tetragonal Si5C3Ge2 (No. 119), +1.6% isotropic strain within the (001) plane / GGA-PBEsol / DOS within ~0.2 eV of E_F: 0.196 states/eV per atom / avg. in-plane stress (+ = tension): 2.376 GPa
orthorhombic Au3In3Sb2 (gold indium antimonide) (No. 25) / GGA-PBEsol / DOS within ~0.2 eV of E_F: 0.454 states/eV per atom
orthorhombic TaSiCSn (No. 25) / GGA-PBE / DOS within ~0.2 eV of E_F: 0.541 states/eV per atom / average band velocity magnitude at E_F: 3.711 10⁵ m/s
Ag3Co (Imm2) / LDA / DOS within ~0.2 eV of E_F: 1.011 states/eV per atom / average band velocity magnitude at E_F: 2.684 10⁵ m/s / spin polarization near the Fermi level: -66.76 % / largest on-site spin moment: 1.591 Bohr magnetons
monoclinic intermetallic Ni3Al4 (No. 12), +0.75% [001]/[010] shear strain / vdW-DF-cx / DOS within ~0.2 eV of E_F: 0.493 states/eV per atom
orthorhombic intermetallic TiNbRu2 (No. 51) / SCAN / DOS within ~0.2 eV of E_F: 0.584 states/eV per atom
beta′-TaRu / GGA-PBEsol / DOS within ~0.2 eV of E_F: 0.985 states/eV per atom / average band velocity magnitude at E_F: 4.977 10⁵ m/s
body-centered tetragonal indium / GGA-PBE / DOS within ~0.2 eV of E_F: 0.459 states/eV per atom / average band velocity magnitude at E_F: 14.38 10⁵ m/s
trigonal HfMoCN (No. 156) / LDA / DOS within ~0.2 eV of E_F: 0.336 states/eV per atom / average band velocity magnitude at E_F: 3.692 10⁵ m/s
monoclinic VCrB7C (No. 6) / GGA-PBE / DOS within ~0.2 eV of E_F: 0.117 states/eV per atom
rhombohedral In2PSb (No. 166) / GGA-PBE / DOS within ~0.2 eV of E_F: 0.490 states/eV per atom / average band velocity magnitude at E_F: 7.802 10⁵ m/s
rhombohedral TiVSi2 (titanium vanadium silicide) (No. 166) / GGA-PBEsol / DOS within ~0.2 eV of E_F: 0.704 states/eV per atom / average band velocity magnitude at E_F: 2.729 10⁵ m/s
α-Zr (P63/mmc) / TPSS / DOS within ~0.2 eV of E_F: 1.083 states/eV per atom / average band velocity magnitude at E_F: 3.270 10⁵ m/s
monoclinic WTi2Se6 (tungsten titanium selenide) (No. 12) / rVV10 / DOS within ~0.2 eV of E_F: 0.578 states/eV per atom
trigonal HfTa2NbN4 (hafnium tantalum niobium nitride) (No. 156) / SCAN / DOS within ~0.2 eV of E_F: 0.389 states/eV per atom
famatinite-type Cu3AsSe4, +1.5% [001] uniaxial strain / r²SCAN / DOS within ~0.2 eV of E_F: 0.289 states/eV per atom
TaRu2Al (P4/mmm), +2.25% shear strain between [100] and [001] / GGA-PBE / DOS within ~0.2 eV of E_F: 0.237 states/eV per atom / average band velocity magnitude at E_F: 4.572 10⁵ m/s
SnGe7 (Cm), at 2 GPa / GFN1-xTB (tight binding) / DOS within ~0.2 eV of E_F: 0.029 states/eV per atom
Ti2CTe2 (I4/mmm), at 6 GPa / PBE+D3(BJ) / DOS within ~0.2 eV of E_F: 0.692 states/eV per atom
monoclinic Sb4As3I3 (No. 8), +3% [001] uniaxial strain / PBE+D3(BJ) / DOS within ~0.2 eV of E_F: 0.182 states/eV per atom / strain energy E_s: 2.920 meV per atom / uniaxial normal stress (compression negative): 1.083 GPa
rhombohedral ZrTaC2 (zirconium tantalum carbide) (No. 166), +1.2% [0001] uniaxial strain / rev-vdW-DF2 / DOS within ~0.2 eV of E_F: 0.282 states/eV per atom / average band velocity magnitude at E_F: 7.345 10⁵ m/s / strain energy E_s: 2.352 meV per atom / uniaxial normal stress (compression negative): 5.272 GPa
rhombohedral Hf4CrCN4 (No. 160) / r²SCAN / DOS within ~0.2 eV of E_F: 0.233 states/eV per atom / spin polarization near the Fermi level: -8.78 % / largest on-site spin moment: 2.378 Bohr magnetons
NiIn (P3m1), on the lattice of AgIn / GGA-PBEsol (remark: doubtful) / DOS within ~0.2 eV of E_F: 1.204 states/eV per atom / average band velocity magnitude at E_F: 2.332 10⁵ m/s
WC-type molybdenum phosphide / GGA-PBEsol / DOS within ~0.2 eV of E_F: 0.384 states/eV per atom / average band velocity magnitude at E_F: 6.309 10⁵ m/s